Calculations on a free-standing (-111) film of 8 cation layers cut from monoclinic (P21/c) Hf0.5Zr0.5O2 (Hf and Zr in alternate planes, with 4 × (O replaced by 2 F) on each face per 44 Å² cell) with one-shot HSE06 on r²SCAN+rVV10 orbitals and geometries (remark: not checked against measurements; the k-mesh can miss a band edge) yield a bulk-referenced EA on the higher-vacuum-level side of the slab of 5.21 eV and a χ (bulk CBM, lower-E_vac side) of 4.90 eV.
Calculations on an unsupported (010) nanosheet comprising 6 cationic layers of orthorhombic Pca21-ZrO₂ (polar axis: c, supercell: 1x2, adsorbates: none) with HSE06 on r²SCAN+rVV10 geometries (remark: not checked against measurements; the k-mesh can miss a band edge) yield a bulk-referenced EA on the higher-vacuum-level side of the slab of 3.64 eV and a χ (bulk CBM, lower-E_vac side) of 2.89 eV.
With r²SCAN+rVV10, we obtain for an unsupported orthorhombic SnO₂(110) film (α-PbO₂ type, Pbcn, 5 cation layers) (indices based on a 4.7 × 5.7 × 5.2 Å unit cell, bare surfaces) (remark: not checked against measurements; the k-mesh can miss a band edge) an EA (bulk band edge, mean of both faces) of 5.82 eV.
Calculations on an unsupported orthorhombic TiO₂(110) film (α-PbO₂ type, Pbcn, 3 cation layers) (indices based on a 4.5 × 5.5 × 4.9 Å unit cell, bare surfaces) with r²SCAN+rVV10 (remark: not checked against measurements; the k-mesh can miss a band edge) yield an EA (bulk band edge, mean of both faces) of 4.45 eV.
With r²SCAN+rVV10, we obtain for a slab model of the monoclinic HfO₂ (100) surface (P21/c, free-standing, 6 cation layers) (2 NH₃ adsorbed on each surface per 27 Å² cell) (remark: not checked against measurements; sensitive to the arrangement of H; the k-mesh can miss a band edge) an EA (bulk band edge, mean of both faces) of -0.11 eV.
With r²SCAN+rVV10, we obtain for the 5-cation-layer free-standing (010) slab of C2/m θ-Al₂O₃ (indices based on a 11.8 × 2.9 × 5.6 Å unit cell, bare surfaces) (remark: not checked against measurements; it may have no barrier to the lower form; only metastable; the k-mesh can miss a band edge) a bulk-referenced EA on the higher-vacuum-level side of the slab of 2.75 eV and a χ (bulk CBM, lower-E_vac side) of 1.82 eV.
Calculations on a free-standing rutile (P42/mnm) GeO₂(100) slab with 4 cation layers (clean slab) with HSE06 on r²SCAN+rVV10 geometries (remark: not checked against measurements; the k-mesh can miss a band edge) yield an EA (bulk band edge, mean of both faces) of 5.79 eV.
With one-shot HSE06 on r²SCAN+rVV10 orbitals and geometries, we obtain for an isolated GaN(100) slab of 12 cation planes built from the B1 (Fm-3m) phase (clean slab) (remark: not checked against measurements; the k-mesh can miss a band edge) an EA (bulk band edge, mean of both faces) of 3.55 eV.
With r²SCAN+rVV10, we obtain for a free-standing wurtzite (P6_3mc) ZnO(112̄0) slab with 10 cation layers (29 Å² surface cell with 1 O chemisorbed on each side of the slab in a peroxide configuration) (remark: not checked against measurements; the k-mesh can miss a band edge) an EA (bulk band edge, mean of both faces) of 5.50 eV.